DFT results

Formula  Case  Theory  Si–Si distance of the new bond in the product state [Å]  d(H–Si) of the new bond in the product [Å]
Si(110) slab with one H adsorbed on each Si atom of the top layer  reaction Si3H8 → SiH(SiH3)2* + H* (opening one of the surface's Si-Si bonds), in-plane cell area 1.25 nm²  r2SCAN+rVV10  2.37  1.49